Relaxed structures from a DFT study of one V atom on free-standing monolayer h-BN with a Stone-Wales defect

They can include metastable forms and reference structures, such as a clean host or a free molecule. Learned potentials proposed many of the starting structures, and made any amorphous part.

A slab (B36N36V, net moment 5 μB), relaxed in r2SCAN+rVV10:
73
Lattice="14.9964 0 0 -7.4982 12.9873 0 0 0 14" pbc="T T F"
N 6.776 10.275 5.632
B 5.537 11.026 5.733
B 6.825 8.883 5.849
N 4.282 10.373 5.839
N 5.665 12.457 5.924
N 5.57 8.202 5.976
B 4.318 8.945 6.002
B 7.915 11.095 5.974
N 8.108 8.239 6.059
B 3.086 11.156 6.069
B 7.113 12.555 6.12
B 11.976 0.284 6.199
B 9.319 9.024 6.189
N -5.747 10.494 6.195
N 1.822 10.47 6.231
N 3.163 12.601 6.18
N 6.887 6.1 6.344
B 5.618 6.811 6.29
B 8.14 6.811 6.254
N 3.078 8.286 6.281
B 1.831 9.032 6.344
B 9.405 0.34 6.361
N 9.399 6.101 6.391
B 10.626 6.853 6.445
N -4.419 8.313 6.373
B 0.575 11.202 6.366
N 0.611 12.641 6.411
N 12.018 1.728 6.485
N 9.445 1.778 6.472
B 10.731 2.47 6.506
N 8.173 3.946 6.532
B 6.914 4.675 6.543
B 9.431 4.655 6.488
N 0.58 8.343 6.543
B -3.198 9.077 6.469
B -0.682 9.066 6.521
N -3.246 10.539 6.483
N -0.698 10.508 6.456
B -1.966 11.234 6.514
B -4.535 11.27 6.455
B 6.848 0.375 6.555
N 6.903 1.812 6.633
B 8.181 2.505 6.553
N 10.697 3.925 6.553
N -3.114 6.13 6.601
N 4.38 6.152 6.575
B 3.123 6.884 6.572
N -1.935 8.351 6.564
N -1.951 12.677 6.595
N 5.663 3.988 6.747
B 11.933 4.667 6.654
B -1.898 6.902 6.661
N -4.558 12.741 6.692
B 4.283 0.421 6.754
N 0.259 0.613 6.79
B 5.663 2.546 6.782
B 13.265 2.46 6.752
N -1.798 3.942 6.825
B 4.423 4.745 6.828
N -0.642 6.199 6.829
B 0.609 6.918 6.754
B 1.767 0.66 6.949
N 4.397 1.858 6.933
N 1.883 6.223 6.853
N -0.372 1.906 6.993
B -0.607 4.763 6.983
N 3.189 4.09 7.129
B 1.928 4.821 7.116
B 3.221 2.658 7.169
N 1.977 2.011 7.326
B 0.744 2.743 7.261
N 0.669 4.146 7.257
V 7.67 12.062 8.368

A slab (B36N36V, net moment 1 μB), relaxed in r2SCAN+rVV10:
73
Lattice="14.9964 0 0 -7.4982 12.9873 0 0 0 14" pbc="T T F"
N 6.77 10.262 5.631
B 5.531 11.014 5.732
B 6.819 8.87 5.844
N 4.275 10.36 5.834
N 5.659 12.444 5.926
N 5.563 8.188 5.967
B 4.311 8.932 5.994
B 7.909 11.082 5.976
N 8.101 8.225 6.055
B 3.079 11.142 6.066
B 7.107 12.541 6.124
B 11.969 0.27 6.202
B 8.133 6.797 6.248
B 9.312 9.01 6.188
N -5.754 10.48 6.197
N 1.815 10.456 6.226
N 3.156 12.587 6.18
N 6.88 6.086 6.335
B 5.612 6.797 6.28
N 3.071 8.272 6.271
B 1.825 9.018 6.336
B 9.398 0.326 6.361
N 9.392 6.087 6.387
B 10.619 6.839 6.443
N -4.425 8.299 6.372
B 0.568 11.188 6.363
N 0.605 12.627 6.41
N 12.012 1.714 6.489
N 9.439 1.764 6.472
B 10.724 2.456 6.507
N 8.166 3.932 6.527
B 9.424 4.641 6.485
B 6.907 4.661 6.535
N 0.573 8.329 6.535
B -3.205 9.063 6.468
B -0.688 9.052 6.517
N -3.252 10.525 6.485
N -0.705 10.495 6.454
B -1.973 11.22 6.514
B -4.542 11.256 6.458
B 6.841 0.361 6.555
N 6.897 1.798 6.631
B 8.174 2.491 6.55
N 10.69 3.911 6.553
N -3.121 6.116 6.599
N 4.373 6.138 6.562
B 3.116 6.87 6.56
N -1.942 8.337 6.561
N -1.958 12.663 6.596
N 5.656 3.974 6.738
B 11.926 4.653 6.653
B -1.905 6.888 6.658
B 0.602 6.904 6.745
N -4.566 12.726 6.697
B 4.276 0.407 6.755
N 0.251 0.596 6.802
B 13.258 2.446 6.756
B 5.656 2.532 6.777
N -1.805 3.928 6.825
B 4.416 4.731 6.817
N -0.649 6.185 6.824
N 1.876 6.209 6.842
N 4.39 1.844 6.929
B 1.76 0.646 6.952
N -0.38 1.891 7
B -0.613 4.75 6.979
N 3.183 4.076 7.119
B 1.921 4.807 7.106
B 3.215 2.645 7.163
N 1.971 1.998 7.324
B 0.738 2.729 7.26
N 0.663 4.133 7.251
V 7.65 12.036 8.369

A slab (B36N36V, net moment 3 μB), relaxed in r2SCAN+rVV10:
73
Lattice="14.9964 0 0 -7.4982 12.9873 0 0 0 14" pbc="T T F"
N 6.784 10.262 5.681
B 5.544 11.018 5.835
B 6.833 8.875 5.944
N 4.29 10.364 5.944
B 7.91 11.092 6.024
N 5.581 8.196 6.094
B 4.327 8.938 6.119
N 5.675 12.437 6.072
N 8.118 8.234 6.175
B 3.098 11.149 6.186
B 11.99 0.274 6.323
B 9.325 9.007 6.334
B 7.119 12.535 6.284
N 3.176 12.594 6.298
B 5.63 6.808 6.427
B 8.151 6.804 6.38
N 3.09 8.281 6.412
N -5.75 10.495 6.352
N 1.833 10.465 6.351
B 9.419 0.335 6.476
N 6.9 6.096 6.476
N 9.411 6.097 6.518
N -4.41 8.31 6.507
B 1.843 9.027 6.472
B 0.588 11.198 6.482
N 0.625 12.638 6.524
N 12.035 1.723 6.59
N 9.46 1.774 6.589
B 10.748 2.465 6.618
B 9.446 4.649 6.612
B 10.638 6.847 6.574
B -3.186 9.074 6.593
B -0.67 9.063 6.645
N -3.233 10.538 6.591
N -0.686 10.506 6.571
B -1.951 11.234 6.622
B -4.509 11.28 6.564
B 6.863 0.374 6.669
B 8.196 2.501 6.675
N 8.188 3.942 6.659
N 10.712 3.92 6.667
B 6.928 4.671 6.678
N -3.102 6.127 6.725
N 4.394 6.151 6.724
B 3.136 6.882 6.718
N -1.925 8.349 6.689
N 0.591 8.34 6.676
N -1.937 12.676 6.702
N 0.297 0.639 6.789
N 6.918 1.809 6.755
B 13.288 2.456 6.836
B 11.948 4.662 6.77
B -1.886 6.898 6.79
N -4.542 12.745 6.773
B 4.299 0.424 6.858
B 5.678 2.544 6.913
N -1.782 3.938 6.933
N 5.677 3.986 6.889
B 0.621 6.916 6.895
B 1.767 0.669 7.021
N -0.343 1.907 7.038
B 4.437 4.744 6.979
N -0.63 6.197 6.963
N 1.896 6.223 7.006
N 4.411 1.857 7.057
B -0.593 4.76 7.111
B 3.233 2.654 7.306
N 3.204 4.088 7.282
B 1.941 4.819 7.269
N 1.99 2.006 7.449
B 0.759 2.74 7.37
N 0.68 4.144 7.398
V 8.357 11.257 8.319

A slab (B36N36V, net moment 3 μB), relaxed in r2SCAN+rVV10:
73
Lattice="14.9964 0 0 -7.4982 12.9873 0 0 0 14" pbc="T T F"
V -5.684 12.701 5.62
N 6.784 10.263 6.619
B 5.544 11.013 6.742
B 6.829 8.872 6.847
N 4.287 10.358 6.842
B 7.934 11.088 6.91
N 5.674 12.438 6.946
N 5.574 8.189 6.981
B 4.321 8.93 7.002
N 8.109 8.217 7.055
B 3.09 11.138 7.07
B 11.984 0.265 7.21
B 8.14 6.789 7.249
B 9.319 8.993 7.202
N -5.749 10.463 7.216
N 1.823 10.452 7.227
B 7.12 12.543 7.157
N 3.167 12.583 7.183
N 6.887 6.08 7.334
B 5.619 6.795 7.283
N 3.079 8.269 7.276
B 1.833 9.014 7.34
B 9.407 0.321 7.353
N 9.399 6.079 7.393
N -4.417 8.289 7.391
B 0.576 11.183 7.357
N 0.61 12.623 7.395
B 6.847 0.358 7.527
N 12.022 1.711 7.493
N 9.446 1.759 7.464
B 8.18 2.486 7.535
B 10.734 2.45 7.507
N 8.172 3.926 7.519
B 9.432 4.633 7.486
B 6.913 4.655 7.527
B 10.627 6.83 7.456
N 0.581 8.325 7.545
B -0.68 9.047 7.526
B -3.196 9.05 7.489
N -3.242 10.513 7.508
N -0.699 10.491 7.454
B -4.532 11.225 7.461
B -1.966 11.213 7.508
N 6.899 1.793 7.604
N 10.698 3.905 7.558
N -3.113 6.109 7.616
N 4.38 6.134 7.561
B 3.123 6.867 7.564
N -1.933 8.33 7.578
N -4.584 12.726 7.637
N -1.959 12.66 7.561
B 4.285 0.412 7.705
N 5.659 3.968 7.724
B 11.934 4.646 7.667
B -1.896 6.88 7.675
N 0.266 0.615 7.772
B 13.27 2.443 7.761
B 5.659 2.528 7.75
N -1.797 3.924 7.843
B 4.421 4.727 7.811
N -0.641 6.181 7.842
B 0.61 6.901 7.759
B 1.734 0.67 7.948
N 4.388 1.84 7.896
N 1.884 6.206 7.854
N -0.368 1.891 8.004
B -0.606 4.747 8.005
N 3.189 4.072 8.126
B 1.927 4.805 8.128
B 3.215 2.642 8.171
B 0.74 2.729 8.303
N 0.668 4.134 8.293
N 1.977 1.997 8.38

A slab (B36N36V, net moment 1 μB), relaxed in r2SCAN+rVV10:
73
Lattice="14.9964 0 0 -7.4982 12.9873 0 0 0 14" pbc="T T F"
V 0.951 0.272 5.542
N 6.768 10.268 6.754
B 5.527 11.01 6.907
B 6.819 8.877 6.982
N 4.271 10.361 7
B 7.923 11.093 7.029
N 5.564 8.197 7.138
N 5.651 12.429 7.14
N 8.104 8.233 7.173
B 4.31 8.936 7.167
B 3.079 11.148 7.233
B 9.315 9.021 7.293
N -5.749 10.49 7.284
B 7.095 12.523 7.291
N 3.156 12.594 7.337
B 11.969 0.274 7.355
B 8.136 6.807 7.383
N 1.816 10.465 7.394
B 9.4 0.337 7.505
N 6.884 6.098 7.5
N 9.396 6.097 7.509
B 5.615 6.809 7.462
N -4.422 8.311 7.484
N 3.073 8.28 7.458
B 1.827 9.028 7.515
B 0.57 11.199 7.519
N 12.018 1.729 7.582
N 9.443 1.776 7.605
B 10.73 2.469 7.617
B 9.429 4.652 7.609
B 10.623 6.851 7.558
B -3.202 9.074 7.592
N -3.25 10.537 7.607
N -0.704 10.507 7.603
B -1.971 11.233 7.648
B -4.54 11.266 7.559
N 0.607 12.639 7.556
B 6.845 0.374 7.699
N 0.303 0.666 7.69
B 8.179 2.503 7.695
N 8.171 3.944 7.673
N 10.696 3.923 7.658
B 6.912 4.674 7.703
N -3.117 6.129 7.716
N -1.94 8.349 7.701
N 0.575 8.341 7.714
B -0.686 9.064 7.673
N -1.955 12.676 7.731
N 6.901 1.811 7.784
B 13.272 2.467 7.796
B 11.932 4.666 7.758
N 4.379 6.152 7.768
B -1.902 6.9 7.795
B 3.12 6.883 7.765
N -4.559 12.739 7.797
B 4.283 0.421 7.887
B 5.662 2.545 7.946
N -1.796 3.943 7.917
N 5.662 3.988 7.926
B 0.605 6.918 7.931
B 1.775 0.687 7.978
N -0.347 1.928 7.961
B 4.423 4.746 8.024
N -0.647 6.199 7.982
N 4.394 1.856 8.09
B -0.609 4.763 8.118
N 1.88 6.225 8.054
B 3.22 2.658 8.341
N 3.189 4.09 8.333
B 1.925 4.822 8.314
B 0.744 2.747 8.358
N 0.661 4.148 8.425
N 1.972 2.009 8.458

A slab (B36N36V, net moment 3 μB), relaxed in r2SCAN+rVV10:
73
Lattice="14.9964 0 0 -7.4982 12.9873 0 0 0 14" pbc="T T F"
V -5.585 11.291 5.358
N 6.76 10.257 6.982
B 5.527 11.017 7.104
B 6.816 8.875 7.245
B 7.909 11.106 7.17
N 5.66 12.448 7.244
N 4.278 10.363 7.255
N 5.568 8.2 7.434
N 8.105 8.23 7.419
N -5.741 10.491 7.436
B 7.111 12.562 7.399
B 11.974 0.28 7.518
B 4.316 8.942 7.453
B 9.321 9.004 7.494
B 3.083 11.15 7.463
N 3.16 12.597 7.532
B 8.137 6.803 7.638
N 1.821 10.465 7.639
B 9.403 0.337 7.708
N 9.398 6.095 7.746
B 5.617 6.81 7.749
N -4.417 8.307 7.694
N 3.079 8.285 7.745
B 0.574 11.199 7.745
B -4.52 11.279 7.735
N 12.017 1.728 7.777
N 9.443 1.776 7.809
B 10.731 2.466 7.824
B 9.43 4.648 7.842
N 6.886 6.099 7.773
B 10.627 6.845 7.781
B 1.832 9.03 7.778
B -3.195 9.071 7.803
N -3.241 10.533 7.812
N -0.698 10.504 7.828
N 0.609 12.638 7.766
B 6.845 0.373 7.905
N 0.282 0.639 7.947
B 8.178 2.501 7.911
N 8.171 3.942 7.908
N 10.696 3.921 7.88
N -3.114 6.125 7.937
N -1.936 8.346 7.923
B -0.682 9.062 7.906
B -1.964 11.232 7.858
N -1.956 12.674 7.932
N 6.9 1.809 7.994
B 13.273 2.458 8.022
B 6.913 4.671 7.954
B 11.934 4.661 7.979
N 4.381 6.152 8.045
B -1.898 6.896 8.018
B 3.123 6.884 8.038
N 0.579 8.341 7.963
N -4.566 12.741 7.988
B 4.277 0.419 8.083
N -1.798 3.938 8.138
B 1.746 0.669 8.184
N -0.362 1.907 8.212
B 5.66 2.54 8.163
N 5.662 3.984 8.165
N -0.646 6.195 8.209
B 0.607 6.915 8.172
N 4.392 1.851 8.291
B 4.421 4.74 8.269
B -0.61 4.756 8.338
N 1.88 6.221 8.3
B 3.212 2.646 8.537
N 3.185 4.079 8.548
B 1.921 4.812 8.534
N 1.966 1.995 8.642
B 0.736 2.732 8.569
N 0.659 4.136 8.63

A slab (B36N36V, net moment 3 μB), relaxed in r2SCAN+rVV10:
73
Lattice="14.9964 0 0 -7.4982 12.9873 0 0 0 14" pbc="T T F"
N 1.067 0.397 5.799
V 14.083 0.659 6.003
B -7.03 12.205 6.066
B 2.032 0.613 6.86
N 5.489 12.533 7.049
B 8.073 10.918 7.057
N -4.386 12.667 7.249
N -0.614 1.963 7.293
B 11.826 0.332 7.415
B 5.57 11.129 7.407
B -4.418 11.205 7.417
N 11.872 1.802 7.506
N 1.898 1.886 7.541
N -5.649 10.405 7.467
N 6.818 10.367 7.484
B 4.346 0.375 7.602
B 0.639 2.594 7.597
B 13.117 2.578 7.57
B 10.616 2.522 7.724
N 4.341 10.443 7.75
N -3.174 10.485 7.678
N -1.908 12.637 7.735
N 3.088 12.622 7.674
B 6.843 0.367 7.825
B 9.345 0.361 7.772
N 4.36 1.816 7.791
N 9.361 1.806 7.782
B 3.122 2.561 7.846
B 9.352 9.001 7.817
B -1.914 11.195 7.752
B 3.093 11.177 7.774
N 0.595 12.632 7.834
N 6.857 1.808 7.887
B 5.606 2.528 7.933
B 8.11 2.526 7.896
N -1.897 3.99 7.871
N 10.61 3.962 7.875
B 11.851 4.7 7.932
N -4.397 8.299 7.93
B -3.161 9.042 7.855
B 6.833 8.982 7.871
N -0.663 10.474 7.873
N 1.843 10.467 7.911
B 0.591 11.19 7.873
N 0.614 3.998 7.951
N 8.108 3.965 7.993
B -0.643 4.709 7.975
B 9.359 4.683 7.981
N -3.148 6.141 8.014
N 9.356 6.127 8.042
B -1.903 6.873 8.025
B 10.601 6.857 8.008
N -1.911 8.319 7.965
N 8.099 8.287 7.955
B -0.658 9.034 7.964
B 1.845 9.028 8.025
B 4.345 9.015 7.978
N 3.11 3.982 8.095
N 5.606 3.966 8.083
B 1.859 4.708 8.091
B 4.358 4.694 8.146
B 6.857 4.685 8.085
N 6.854 6.128 8.134
N -0.653 6.151 8.071
B 8.104 6.847 8.062
B 0.598 6.87 8.109
N 0.592 8.313 8.058
N 3.095 8.306 8.096
N 5.59 8.286 8.056
N 1.849 6.149 8.17
N 4.351 6.136 8.201
B 5.6 6.849 8.15
B 3.101 6.864 8.173

A slab (B36N36V, net moment 3 μB), relaxed in r2SCAN+rVV10:
73
Lattice="14.9964 0 0 -7.4982 12.9873 0 0 0 14" pbc="T T F"
V 6.871 10.48 5.826
B 6.872 9.023 8.11
N 6.872 10.482 8.086
B 5.608 11.212 8.108
B 8.136 11.212 8.108
N -6.873 12.652 8.15
N 5.621 12.652 8.15
B 1.876 0.384 8.158
B 4.374 0.381 8.163
B 6.872 0.381 8.166
B 9.371 0.381 8.163
B 11.868 0.384 8.158
B 14.37 0.385 8.153
N -0.626 1.826 8.167
N 1.874 1.825 8.166
N 4.373 1.824 8.166
N 6.872 1.824 8.166
N 9.371 1.824 8.166
N 11.87 1.826 8.167
B 0.624 2.547 8.168
B 3.124 2.546 8.167
B 5.623 2.545 8.166
B 8.122 2.545 8.166
B 10.62 2.546 8.167
B 13.12 2.547 8.168
N -1.876 3.989 8.172
N 0.624 3.989 8.172
N 3.123 3.988 8.17
N 5.622 3.988 8.166
N 8.122 3.988 8.166
N 10.621 3.988 8.17
B -0.626 4.71 8.172
B 1.873 4.71 8.171
B 4.372 4.709 8.168
B 6.872 4.709 8.164
B 9.372 4.709 8.168
B 11.871 4.71 8.171
N -3.125 6.153 8.173
N -0.626 6.153 8.174
N 1.873 6.153 8.173
N 4.372 6.151 8.168
N 6.872 6.152 8.161
N 9.373 6.151 8.168
B -1.875 6.874 8.173
B 0.623 6.874 8.173
B 3.122 6.873 8.169
B 5.621 6.87 8.16
B 8.123 6.87 8.16
B 10.622 6.873 8.169
N -4.374 8.317 8.169
N -1.875 8.317 8.173
N 0.623 8.317 8.173
N 3.121 8.316 8.169
N 5.619 8.314 8.152
N 8.126 8.314 8.152
B -3.124 9.039 8.169
B -0.626 9.039 8.172
B 1.872 9.039 8.169
B 4.369 9.037 8.155
B 9.376 9.037 8.155
N -5.62 10.481 8.151
N -3.124 10.482 8.168
N -0.626 10.482 8.17
N 1.871 10.482 8.168
N 4.368 10.481 8.151
B -4.371 11.204 8.159
B -1.875 11.204 8.168
B 0.623 11.204 8.168
B 3.119 11.204 8.159
N -4.374 12.647 8.159
N -1.875 12.647 8.166
N 0.623 12.647 8.166
N 3.122 12.647 8.159

A slab (B36N36V, net moment 3 μB), relaxed in r2SCAN+rVV10:
73
Lattice="14.9964 0 0 -7.4982 12.9873 0 0 0 14" pbc="T T F"
V 1.861 1.8 5.824
B 1.856 0.334 8.108
N 1.856 1.794 8.084
B 0.592 2.523 8.108
B 3.12 2.523 8.107
B 4.36 0.349 8.155
B 14.349 0.349 8.154
B 6.857 0.351 8.17
B 9.354 0.351 8.173
B 11.852 0.351 8.169
N -0.648 1.793 8.151
N 4.361 1.793 8.151
N 6.857 1.794 8.168
N 9.354 1.794 8.171
N 11.852 1.794 8.168
B 5.61 2.516 8.16
B 8.106 2.516 8.169
B 10.603 2.516 8.169
B 13.099 2.516 8.159
N -1.894 3.959 8.16
N 0.605 3.963 8.151
N 3.107 3.963 8.151
N 5.606 3.959 8.16
N 8.105 3.959 8.167
N 10.604 3.959 8.167
B -0.646 4.683 8.16
B 1.856 4.684 8.155
B 4.358 4.683 8.16
B 6.856 4.68 8.164
B 9.354 4.68 8.166
B 11.853 4.681 8.164
N -3.143 6.123 8.167
N -0.644 6.125 8.169
N 1.856 6.125 8.169
N 4.356 6.125 8.169
N 6.855 6.123 8.167
N 9.355 6.123 8.166
B -1.894 6.845 8.169
B 0.606 6.846 8.17
B 3.107 6.846 8.17
B 5.606 6.845 8.169
B 8.105 6.844 8.167
B 10.604 6.844 8.167
N -4.392 8.287 8.167
N -1.893 8.288 8.172
N 0.607 8.288 8.174
N 3.106 8.288 8.174
N 5.605 8.288 8.171
N 8.105 8.287 8.167
B -3.142 9.008 8.169
B -0.643 9.009 8.173
B 1.856 9.009 8.174
B 4.356 9.009 8.173
B 6.855 9.008 8.169
B 9.354 9.008 8.164
N -5.642 10.451 8.16
N -3.141 10.451 8.169
N -0.643 10.452 8.174
N 1.856 10.452 8.176
N 4.355 10.452 8.174
N 6.854 10.45 8.168
B -4.391 11.169 8.16
B -1.892 11.172 8.17
B 0.607 11.173 8.174
B 3.106 11.173 8.174
B 5.605 11.172 8.17
B 8.103 11.169 8.159
N -6.895 12.613 8.151
N -4.389 12.613 8.151
N -1.891 12.616 8.169
N 0.607 12.616 8.174
N 3.106 12.616 8.174
N 5.604 12.616 8.168

A slab (B36N36V, net moment 1 μB), relaxed in r2SCAN+rVV10:
73
Lattice="14.9964 0 0 -7.4982 12.9873 0 0 0 14" pbc="T T F"
N 0.689 0.195 5.572
B 1.847 0.52 6.368
B 7.265 12.676 6.393
N -4.438 12.68 6.596
B 4.33 0.39 6.739
N 5.717 12.543 6.742
B 6.86 0.379 6.82
B 9.394 0.37 6.839
B 11.948 0.361 6.833
N 4.354 1.832 6.84
B -1.922 11.217 6.826
B 0.598 11.205 6.838
B -4.453 11.255 6.834
N 0.627 12.647 6.818
N 3.169 12.636 6.804
N -1.904 12.657 6.787
N 6.873 1.819 6.868
N 9.397 1.81 6.908
B 5.612 2.537 6.908
B 8.132 2.53 6.931
N -3.19 10.514 6.881
N -0.662 10.494 6.86
N 1.851 10.481 6.871
B 3.105 11.189 6.86
N 1.85 1.848 6.987
B 10.657 2.52 7.016
B 3.103 2.552 6.991
N 5.614 3.975 7.023
N 8.125 3.97 7.026
N -1.917 8.342 7.013
N 0.591 8.328 6.993
N 3.087 8.3 7.036
B 1.843 9.036 6.962
B -3.173 9.071 6.994
B -0.663 9.053 6.951
N 4.33 10.436 6.974
B 5.575 11.111 6.978
N 11.931 1.791 7.062
N 3.109 3.99 7.11
N 10.63 3.968 7.091
B 1.858 4.716 7.133
B 4.359 4.693 7.081
B 6.867 4.687 7.061
B 9.375 4.691 7.08
B 11.868 4.713 7.135
N 4.348 6.133 7.105
N 6.86 6.129 7.136
N 9.362 6.139 7.126
N -3.148 6.165 7.11
N -0.653 6.174 7.133
N 1.847 6.158 7.095
B 5.598 6.834 7.131
B -1.904 6.896 7.089
B 0.597 6.885 7.076
B 3.097 6.859 7.08
B 10.597 6.889 7.107
N -4.42 8.343 7.081
N 5.583 8.271 7.148
B 4.336 8.996 7.061
B 9.324 9.072 7.132
N -5.706 10.539 7.094
N -1.881 3.999 7.221
N 0.613 4.013 7.213
B -0.638 4.73 7.21
B 8.11 6.852 7.156
N 8.098 8.299 7.203
B 6.832 8.967 7.202
N 6.803 10.399 7.225
B 7.997 11.205 7.195
B 0.615 2.566 7.297
B 13.163 2.55 7.337
N -0.599 1.907 7.71
V 14.394 0.107 8.428

A slab (B36N36V, net moment 3 μB), relaxed in r2SCAN+rVV10:
73
Lattice="14.9964 0 0 -7.4982 12.9873 0 0 0 14" pbc="T T F"
N 1.849 6.149 5.834
N 4.35 6.136 5.801
B 5.6 6.848 5.85
B 3.1 6.864 5.83
N 3.109 3.982 5.905
N 5.606 3.966 5.916
B 1.858 4.708 5.912
B 4.357 4.694 5.854
B 6.856 4.685 5.915
N 6.854 6.128 5.866
N -0.653 6.151 5.936
B 8.103 6.847 5.937
B 0.598 6.87 5.896
N 0.592 8.313 5.945
N 3.095 8.306 5.906
N 5.59 8.286 5.943
N 8.108 3.965 6.006
B -0.644 4.709 6.032
B 9.358 4.683 6.021
N -3.148 6.141 5.992
N 9.356 6.127 5.96
B -1.903 6.872 5.981
B 10.6 6.857 5.995
N -1.911 8.319 6.038
N 8.099 8.287 6.042
B -0.658 9.034 6.038
B 1.844 9.028 5.976
B 4.344 9.015 6.022
N 6.857 1.808 6.108
B 5.606 2.527 6.063
B 8.109 2.526 6.101
N -1.898 3.991 6.135
N 0.613 3.998 6.053
N 10.609 3.962 6.129
B 11.851 4.7 6.074
N -4.397 8.299 6.07
B -3.161 9.041 6.145
B 6.833 8.983 6.126
N -0.664 10.474 6.125
N 1.843 10.467 6.088
B 0.591 11.19 6.124
B 6.843 0.367 6.17
B 9.345 0.361 6.225
N 4.36 1.816 6.205
N 9.361 1.806 6.216
B 3.122 2.561 6.152
B 9.352 9.001 6.18
N 4.341 10.444 6.248
B -1.914 11.195 6.245
B 3.093 11.178 6.224
N 0.595 12.632 6.161
B 10.615 2.522 6.277
N -3.174 10.485 6.32
N -1.908 12.637 6.259
N 3.087 12.622 6.324
B 4.346 0.374 6.394
B 0.639 2.593 6.404
B 13.117 2.578 6.434
N 11.871 1.802 6.497
N 1.897 1.886 6.458
N -5.649 10.405 6.529
N 6.818 10.368 6.511
B 11.826 0.332 6.585
B 5.57 11.129 6.59
B -4.418 11.205 6.579
N -0.614 1.962 6.709
N -4.386 12.666 6.747
B 8.073 10.919 6.937
N 5.489 12.533 6.95
B 2.033 0.613 7.138
B -7.029 12.204 7.93
V 14.084 0.657 7.996
N 1.068 0.395 8.199

A slab (B36N36V, net moment 3 μB), relaxed in r2SCAN+rVV10:
73
Lattice="14.9964 0 0 -7.4982 12.9873 0 0 0 14" pbc="T T F"
N 0.605 4.033 5.843
N -1.905 4.063 5.783
B -0.64 4.767 5.817
B 13.107 2.636 5.927
N 3.097 3.994 5.938
N 10.602 4.009 5.943
B 1.856 4.74 5.897
B 9.348 4.711 5.939
B 11.844 4.759 5.861
N 6.85 6.13 5.944
N 9.361 6.149 5.927
N -3.144 6.198 5.913
N -0.641 6.211 5.907
B 0.589 2.588 6.033
N 5.595 3.969 6.001
N 8.103 3.974 5.993
B 4.346 4.7 5.954
B 6.846 4.688 5.963
N 4.343 6.142 5.972
N 1.858 6.188 5.96
B 5.591 6.841 6.036
B 8.108 6.842 6.009
B -1.894 6.925 5.994
B 0.613 6.92 6.023
B 10.601 6.895 6.001
N -0.677 1.93 6.055
B 8.102 2.538 6.141
B 3.092 2.56 6.129
B 10.593 2.581 6.102
B 3.11 6.893 6.059
N 6.851 1.821 6.245
N 9.368 1.828 6.207
N 1.842 1.872 6.248
N 11.86 1.878 6.151
B 5.589 2.532 6.17
N -4.39 8.324 6.209
N 8.122 8.254 6.249
N -1.896 8.36 6.193
N 0.617 8.355 6.217
N 4.332 1.822 6.289
N 3.118 8.33 6.275
N 5.587 8.255 6.273
B -3.153 9.067 6.332
B -0.638 9.071 6.291
B 6.851 0.386 6.4
B 9.391 0.386 6.365
B 11.899 0.449 6.359
B 9.358 8.988 6.446
B 1.875 9.061 6.353
N -0.638 10.508 6.439
N 0.628 12.664 6.44
B 4.309 0.388 6.529
B 6.854 8.863 6.516
B 4.372 9.017 6.486
N 1.9 10.504 6.513
B -1.907 11.22 6.514
B 0.632 11.219 6.468
N -1.914 12.663 6.513
N 3.181 12.662 6.466
N -3.174 10.505 6.561
B 3.177 11.205 6.658
B -4.44 11.206 6.809
N -4.462 12.679 6.805
B 1.832 0.567 6.885
N -5.641 10.362 6.936
N 4.4 10.431 6.9
N 6.863 10.1 7.176
B 5.68 10.895 7.446
V 13.751 0.775 7.482
B 8.097 10.742 7.498
N 0.624 0.326 7.634
B 7.544 12.154 8.141
N 6.018 12.094 8.217

A slab (B36N36V, net moment 1 μB), relaxed in r2SCAN+rVV10:
73
Lattice="14.9964 0 0 -7.4982 12.9873 0 0 0 14" pbc="T T F"
V 13.958 0.535 5.723
N -6.866 12.83 6.442
N -0.671 2.101 6.742
B 1.873 0.428 6.94
N 1.878 1.884 7.036
B 0.611 2.643 7.056
B 3.113 2.56 7.346
B 13.14 2.641 7.286
N 4.359 1.814 7.429
N 11.938 1.796 7.449
N -4.448 12.644 7.392
B 4.33 0.368 7.469
N 0.623 4.032 7.48
N 5.771 12.502 7.546
B 11.994 0.334 7.564
B 6.87 0.361 7.618
B 9.417 0.353 7.648
N 6.878 1.802 7.609
N 9.406 1.795 7.635
B 5.617 2.519 7.577
B 10.664 2.512 7.61
N -1.883 4.034 7.645
N 3.116 3.987 7.56
B -0.627 4.742 7.647
B 1.869 4.72 7.627
B 7.398 12.512 7.581
N -1.902 12.642 7.604
B 8.139 2.513 7.671
N 5.62 3.958 7.699
N 10.637 3.96 7.736
B 4.365 4.68 7.723
B -1.915 11.205 7.722
B 0.614 11.195 7.747
N 0.642 12.634 7.664
N 3.2 12.622 7.672
N 8.131 3.952 7.773
B 6.873 4.667 7.823
B 9.382 4.674 7.835
B 11.867 4.722 7.787
N -0.639 6.174 7.821
N 1.859 6.15 7.816
B 0.612 6.882 7.846
N -3.183 10.503 7.817
N -0.651 10.489 7.781
N 1.87 10.475 7.815
B -4.455 11.229 7.771
B 3.132 11.178 7.798
N 4.355 6.111 7.891
N -3.14 6.161 7.913
B 3.109 6.847 7.899
B -1.893 6.889 7.895
N -1.904 8.336 7.915
N 0.605 8.325 7.881
B -0.649 9.048 7.861
B 1.86 9.03 7.889
B -3.163 9.058 7.936
N 4.354 10.424 7.934
B 5.611 11.092 7.937
N 6.866 6.102 7.985
N 9.371 6.116 7.978
B 5.605 6.808 8.004
B 10.605 6.871 7.986
N -4.403 8.32 8.035
N 3.101 8.288 7.958
B 4.352 8.981 8.021
B 8.118 6.824 8.065
N 5.59 8.239 8.11
B 9.342 9.035 8.142
N -5.677 10.496 8.128
N 8.111 8.263 8.202
B 6.839 8.932 8.22
B 8.022 11.13 8.244
N 6.81 10.357 8.277
